Computed values

compound	space group	case	functional	result
La4Ni3O8	I4/mmm	Se substituting for Ni (site 2 of 2), 1 in 6	PBEsol+DMFT	highest long-lived on-site d-electron moment in the paramagnetic (PM) phase 0.652 μB; highest instantaneous on-site magnetic moment of the d electrons 1.056 μB
TaWCr2	P4/mmm	-	PBEsol+DMFT	highest long-lived on-site d-electron moment in the paramagnetic (PM) phase 0.102 μB; highest instantaneous on-site magnetic moment of the d electrons 1.851 μB
ErTiGe	P4/nmm	-	PBEsol+DMFT	highest long-lived on-site d-electron moment in the paramagnetic (PM) phase 0.316 μB; highest instantaneous on-site magnetic moment of the d electrons 1.659 μB; quasi-particle mass in units of the bare band mass 1.220
Mn2Rh4AlSi	No. 123	-	PBEsol+DMFT	highest long-lived on-site d-electron moment in the paramagnetic (PM) phase 3.888 μB; highest instantaneous on-site magnetic moment of the d electrons 4.001 μB
Sc2Mn2CoAl	No. 12	-	PBEsol+DMFT	highest long-lived on-site d-electron moment in the paramagnetic (PM) phase 1.097 μB; highest instantaneous on-site magnetic moment of the d electrons 2.292 μB; quasi-particle mass in units of the bare band mass 2.019
Y3Co2Ni	No. 123	-	PBEsol+DMFT	highest long-lived on-site d-electron moment in the paramagnetic (PM) phase 0.530 μB; highest instantaneous on-site magnetic moment of the d electrons 1.505 μB; quasi-particle mass in units of the bare band mass 1.906
ScTiIrNi	F-43m	(110) surface, 4.4 Å film	PBEsol+DMFT	highest long-lived on-site d-electron moment in the paramagnetic (PM) phase 0.209 μB; highest instantaneous on-site magnetic moment of the d electrons 1.609 μB; quasi-particle mass in units of the bare band mass 1.161
NiCN2	Cmcm	neutral C-on-N antisite, 32-atom cell	PBEsol+DMFT	highest long-lived on-site d-electron moment in the paramagnetic (PM) phase 1.687 μB; highest instantaneous on-site magnetic moment of the d electrons 1.784 μB
CuNiO2	-	(100) film, about 7 Å thick (on the ordered crystal's own axes), with Li for the outermost Cu	PBEsol+DMFT	highest long-lived on-site d-electron moment in the paramagnetic (PM) phase 1.688 μB; highest instantaneous on-site magnetic moment of the d electrons 1.768 μB
RuFeIrSi	No. 216	(110)-oriented surface, 6.2 Å film	PBEsol+DMFT	highest long-lived on-site d-electron moment in the paramagnetic (PM) phase 2.809 μB; highest instantaneous on-site magnetic moment of the d electrons 2.967 μB
MgNbRuAl	No. 216	(110)-oriented surface, 4.4 Å film	PBEsol+DMFT	highest long-lived on-site d-electron moment in the paramagnetic (PM) phase 0.461 μB; highest instantaneous on-site magnetic moment of the d electrons 1.833 μB; quasi-particle mass in units of the bare band mass 1.282
ScRuAl5	No. 123	-	PBEsol+DMFT	highest long-lived on-site d-electron moment in the paramagnetic (PM) phase 0.053 μB; highest instantaneous on-site magnetic moment of the d electrons 1.349 μB